Compound & Space group & System & Theory & Isotropic ¹³C hyperfine coupling constant [MHz] & Axial component b of the carbon-13 hyperfine tensor (A∥ = a + 2b) [MHz] & Spin-up minus spin-down electron count in the atom's Voronoi cell [electrons] & s-projected spin magnetization within the atom's PAW sphere [electrons] & Spin-up minus spin-down p occupation in the atom's PAW sphere [electrons] \\
\hline
4H-SiC & P63mc & vacancy of Si next to interstitial H, 4H polytype, charge -2, spin 1/2, on the quasi-cubic site of Si, about C1 symmetry, nucleus: C with 4 Si at 1.87 to 1.90 Å, 2.91 Å from the atom with the most spin & HSE06 & 16.7 & 4.42 & 0.040 & 0.003 & 0.022 \\